When rhombohedral F$_{12}$MnNi$_{3}$Rb$_{4}$ (R$\bar{3}$m, #166) is calculated with PBE+U, the formation enthalpy is -2.7 eV/atom.
We ran SCAN on orthorhombic BrCs$_{2}$PPb (Cmmm, #65) and found that its formation enthalpy is -0.7 eV/atom.
When rhombohedral AlIrNiPt (R3m, #160) is calculated with GGA-PBE, the formation enthalpy is -0.3 eV/atom.
We ran PBE+D3(BJ) on trigonal Cd$_{6}$S$_{5}$Se (P3m1, #156) and found that its formation enthalpy is -0.7 eV/atom.
We ran PBE+D3(BJ) on tetragonal Cu$_{2}$GaInSe$_{4}$ (I$\bar{4}$, #82) and found that its formation enthalpy is -0.4 eV/atom.
We ran MACE-MPA-0+D3(BJ) (machine-learned potential) on Na2ZnSiO4 (C2221) and found that its formation enthalpy is -2.3 eV/atom.
When Pb2TiSnO6 (P4/mmm) is calculated with MACE-MPA-0 (machine-learned potential), the formation enthalpy is -2.0 eV/atom.
When monoclinic Ge$_{4}$STe$_{3}$ (Pm, #6) is calculated with SevenNet-l3i5 (machine-learned potential), the formation enthalpy is -0.1 eV/atom.
When trigonal C$_{2}$SiZr (P3m1, #156) is calculated with revPBE (remark: doubtful: it includes the strain energy of another functional's geometry), the formation enthalpy is -0.1 eV/atom.
When a nanosheet of GeO$_{4}$Sn$_{3}$ is calculated with SevenNet-l3i5 (machine-learned potential), the formation enthalpy is -1.2 eV/atom.
When tetragonal I$_{6}$PbSnTl$_{2}$ (P4/mmm, #123) is calculated with GGA-PBEsol, the formation enthalpy is -0.6 eV/atom.
We ran r²SCAN on NbTi3Si4 (Pmmm) and found that its formation enthalpy is -0.5 eV/atom.
We ran PET-MAD-S 1.6 (machine-learned potential) on MoTaN2 (P-6m2) and found that its formation enthalpy is -0.7 eV/atom.
When hexagonal AgAu$_{2}$Sn (P$\bar{6}$m2, #187) is calculated with MS2 (remark: doubtful: it includes the strain energy of another functional's geometry), the formation enthalpy is 0.0 eV/atom.
When trigonal Mo$_{3}$N$_{4}$Nb (P$\bar{3}$m1, #164) is calculated with PET-MAD-S 1.6 (machine-learned potential), the formation enthalpy is -0.7 eV/atom.
When monoclinic C$_{4}$Ta$_{3}$W (C2/c, #15) is calculated with GGA-PBE, the formation enthalpy is -0.4 eV/atom.
When monoclinic Al$_{2}$BGaN$_{4}$ (Cm, #8) is calculated with MACE-MPA-0 (machine-learned potential), the formation enthalpy is -0.8 eV/atom.
We ran PET-OMat-S (machine-learned potential) on orthorhombic Al$_{4}$Au (Ccce, #68) and found that its formation enthalpy is -0.1 eV/atom.
When orthorhombic indium gallium zinc oxide (Imma, #74) is calculated with GGA-PBE, the formation enthalpy is -1.6 eV/atom.
We ran r²SCAN on hexagonal LuTi$_{5}$ (P6/mmm, #191) (remark: doubtful: it includes the strain energy of another functional's geometry) and found that its formation enthalpy is 0.3 eV/atom.
When orthorhombic Si$_{4}$TaZr (Pmma, #51) is calculated with r²SCAN (remark: doubtful: it includes the strain energy of another functional's geometry), the formation enthalpy is -0.4 eV/atom.
We ran r²SCAN on cubic Ca$_{3}$Cu$_{8}$ (Im$\bar{3}$m, #229) and found that its formation enthalpy is -0.1 eV/atom.
We ran DFT-LDA on tetragonal CNZr$_{2}$ (P4/mmm, #123) (remark: doubtful: it includes the strain energy of another functional's geometry) and found that its formation enthalpy is -1.6 eV/atom.
We ran r²SCAN on Sn2MgO3 (Cmm2) and found that its formation enthalpy is -1.8 eV/atom.
When Mg2Zn3S4Se (R3m) is calculated with PET-OMAD-S (machine-learned potential), the formation enthalpy is -1.0 eV/atom.
When Pb2AuTaO6 (Fm-3m) is calculated with GGA-PBE, the formation enthalpy is -1.3 eV/atom.
When monoclinic O$_{4}$SiSn (P2, #3) is calculated with GGA-PBEsol, the formation enthalpy is -2.1 eV/atom.
When tetragonal Cu$_{2}$NiZn (P4/mmm, #123) is calculated with GGA-PBEsol, the formation enthalpy is -0.1 eV/atom.
We ran PET-OMat-S (machine-learned potential) on orthorhombic NbTe$_{5}$V (Amm2, #38) and found that its formation enthalpy is -0.1 eV/atom.
We ran GGA-PBE on Ga3ScO6 (R32) and found that its formation enthalpy is -2.2 eV/atom.
When monoclinic Cr$_{3}$Te$_{4}$ (C2/m, #12) (magnetic ordering: ferromagnetic) is calculated with GGA-PBE (remark: doubtful: it includes the strain energy of another functional's geometry), the formation enthalpy is -0.3 eV/atom.
We ran GGA-PBEsol on trigonal AuPdSn$_{2}$ (P$\bar{3}$1m, #162) and found that its formation enthalpy is -0.4 eV/atom.